1. K5Te [Pmmn, orthorhombic]: r²SCAN density 1.45 g/cc, energy relative to the most stable decomposition products 128 meV/atom, cohesion energy 1.57 eV/atom, DOS at E_F 0.46 per eV per atom
2. Sc2Mg14N3 [P-3m1, trigonal]: GGA-PBEsol density 2.18 g/cc, energy relative to the most stable decomposition products 22 meV/atom, DOS at E_F 0.29 per eV per atom
3. TiSn2O4 [P42/mbc, tetragonal]: r²SCAN+U density 5.36 g/cc, energy relative to the most stable decomposition products 23 meV/atom
4. Sr16Cu8O23 [P-1, triclinic]: r²SCAN+U density 5.43 g/cc, energy relative to the most stable decomposition products 13 meV/atom
5. Fe2Ni [Cmcm]: r²SCAN density 8.15 g/cc, energy relative to the most stable decomposition products 37 meV/atom, cohesion energy 4.70 eV/atom, DOS at E_F 0.41 per eV per atom
6. Li5Zn2Ni3In5O15 [C2, monoclinic]: r²SCAN density 6.28 g/cc, energy relative to the most stable decomposition products 31 meV/atom, cohesion energy 4.37 eV/atom
7. Zr3TaO3NS4 [C2/m, monoclinic]: r²SCAN density 6.58 g/cc, energy relative to the most stable decomposition products 107 meV/atom, cohesion energy 6.48 eV/atom
8. Be3SiO5 [P21]: r²SCAN density 3.03 g/cc, energy relative to the most stable decomposition products 72 meV/atom, cohesion energy 6.30 eV/atom